DFT results

Q: What does r2SCAN+rVV10 give for wurtzite AlN with Mg on 16.7% of the cation sites and Ge on 16.7% of the cation sites (stress-free, one quasi-random Al32Mg8Ge8N48 cell)?
A: The mean Born effective charge of N (perpendicular to c) is -2.51 e and the mean Born effective charge of N (along c) is -2.65 e.

Q: What does ωB97X-D3(BJ) give for the reactant complex of the gas-phase ligand exchange AlH(CH3)2 + AlH(CH3)2 → AlH2(CH3) + Al(CH3)3 (singlet)?
A: The Al-C distance (bond that the reaction forms) is 3.87 Å and the Al-C Mayer bond order (bond that the reaction forms) is 0.00.

Q: What does r2SCAN+rVV10 give for octafluorocyclobutane adsorbed on bare C54-TiSi2(001) (coverage 0.64 per nm², intact) (remark: the thin slab distorts; the surface is metastable, as it has a lower form; at best metastable, as a reacted form is lower in r2SCAN+rVV10)?
A: The deformation energy of the surface is 0.01 eV, the deformation energy of the adsorbate is 0.02 eV, the interaction energy of the deformed adsorbate and surface is -0.51 eV and the nonlocal dispersion term of the adsorption energy is -0.29 eV.

Task: estimate the DFT-HSE06 result for the (Oᵢ + N_Si) complex in Si (in its lowest form at each charge).
Answer: lowest principal value of the elastic dipole (positive if it expands the crystal) (charge -1, Fermi level at the valence band top) -18.3 eV, middle principal value of the elastic dipole (positive if it expands the crystal) (charge -1, Fermi level at the valence band top) -7.6 eV and highest principal value of the elastic dipole (positive if it expands the crystal) (charge -1, Fermi level at the valence band top) 7.2 eV

Q: What does r2SCAN+rVV10 give for the etch step (*O)3Si(CF3) + HCl(g) → (*O)3SiCl + CHF3(g) (HCl replacing CF3) on low-cristobalite SiO₂(101) carrying 4.9 single silanol (≡Si–OH) sites per nm² (1.63 nm² cell) (remark: charges from the smooth valence density)?
A: The Bader charge of the reacting Si atom at the transition state is 3.14 e, the Bader charge of the reacting C atom at the transition state is 1.73 e, the Bader charge of the reacting Cl atom at the transition state is -0.63 e and the Bader charge of the reacting H atom at the transition state is 0.08 e.

Task: estimate the DFT-PBEsol result for rock salt-type Al₀.₆₇Sc₀.₃₃N:Ga (33.3% of cations) (stress-free, one quasi-random Sc16Al16Ga16N48 cell) (remark: the same calculation in HSE06 missed its lab check).
Answer: computed band gap (counting any defect levels) 1.5 eV

Q: What does ωB97M-V//ωB97X-D3(BJ) give for the gas-phase ion-pair formation e⁻ + PMe2(NCO) → PMe(NCO)⁺ + CH3⁻ + e⁻ (remark: not checked against measurements)?
A: The thermochemical threshold energy at 0 K is 10.74 eV.

Task: estimate the r2SCAN+rVV10 result for the polar Pca2₁ phase of Hf₀.₅Zr₀.₅O₂ with 6.25 cat.% Si ((111) film at 0% biaxial strain, one quasi-random Hf15Zr15Si2O64 cell, uniform polarization reversal through the tetragonal structure) (remark: this method missed its lab check; the tetragonal structure is distorted; real films switch at far lower fields).
Answer: intrinsic coercive field from the path's steepest slope (forward) 27.1 MV/cm and intrinsic coercive field from the path's steepest slope (backward) 7.7 MV/cm

Q: What does r2SCAN+rVV10 give for the removal of one surface atom as GeBr(g) on Si₀.₅Ge₀.₅(100)-(2×1), initially with one H on each dimer atom, in which 4.9 H per nm² have been swapped for Br (1.23 nm² cell) (remark: not checked against measurements; an upper bound; one random arrangement of the alloy)?
A: The removal energy (at the easiest site found, with any ligands taken from the surface) is 5.11 eV.

Task: estimate the DFT-PBEsol result for scandium-doped Hf₀.₇₅Zr₀.₂₅O₂ in the polar Pca2_1 phase, Sc on 6.25% of cation sites with compensating V_O on 1.56% of O sites (stress-free, one quasi-random Hf23Zr7Sc2O63 cell, single domain, axis 1 the long one and 3 along the polarization as counted from fluorite) (remark: not checked against measurements).
Answer: elastic constant C11 373 GPa, elastic constant C22 382 GPa, elastic constant C33 382 GPa, elastic constant C23 129 GPa, elastic constant C13 117 GPa and elastic constant C12 148 GPa

Task: estimate the optB88-vdW//rev-vdW-DF2 result for CHOH adsorbed on Ru/Si-terminated CsCl-type RuSi(110) (remark: the same calculation in rev-vdW-DF2 missed its lab check).
Answer: formation energy (against CH4(g), H2O(g) and H2(g)) 1.64 eV

Task: estimate the DFT-r2SCAN result for a Zn atom (neighbours O at 1.89, 1.93, 1.94 and 2.19 Å; nearest metal Ga at 2.77 Å; 2.83 Å from the defect) at an O vacancy (charge +2; the missing O was bonded to 1 In, 2 Ga and 1 Zn; nearest metals Ga at 2.1 Å, Ga at 2.2 Å, In at 2.5 Å, Zn at 2.8 Å and Ga at 3.7 Å) in a-InGaZnO₄ (low density, 5.53 g/cc) (remark: not checked against measurements; a learned potential made the glass; without the cell's charged background, about 0.2 eV higher per unit of positive charge; with the core hole its sign may differ).
Answer: initial-state Zn 1s binding-energy shift (relative to its element's mean in the defect-free film) 0.59 eV and initial-state Zn 1s binding-energy shift (relative to the same atom without the defect) 0.44 eV

Task: estimate the rev-vdW-DF2 result for the Ir(211) surface reaction cyclo[CH(O)CH₂CH₂CHCHCH₂CH₂CH]* → 1,5-cyclooctadiene* + O* (cod: 1,5-cyclooctadiene).
Answer: O-C distance in the transition state (breaking bond) 2.09 Å, magnitude of the transition state's imaginary frequency (rigid slab) 369 cm-1, net Bader charge on the adsorbate in the transition state -0.57 e and zero-point correction to the forward barrier -0.06 eV

Task: estimate the B2GP-PLYP-D3(BJ)//ωB97X-D3(BJ) result for the gas-phase dissociative electron attachment e⁻ + SnMe3(OH) → SnMe3 + OH⁻ (remark: not checked against measurements).
Answer: thermochemical threshold energy at 0 K 2.33 eV

Task: estimate the ωB97X-D3(BJ) result for the transition structure for MoH(NH₂)I₄ formation from MoI₄ and NH₃ by gas-phase oxidative addition (triplet path).
Answer: magnitude of the imaginary frequency 418 cm-1, total Hirshfeld charge on the first reactant's atoms -0.11 e and net spin population on the first reactant's atoms 1.25

Task: estimate the B3LYP-D4/C-PCM result for the second transition state in the aqueous cleavage of the Ge-Ge bond of GeH(GeH3)(SiH3)-GeH3 (a cluster model of SiGe) by water (3 further explicit waters, in pure water, direct path with no adduct; at this point: Ge-O breaks and H transfer).
Answer: Ge-Ge distance (bond to the leaving group) 4.048 Å and magnitude of the imaginary frequency 1050 cm-1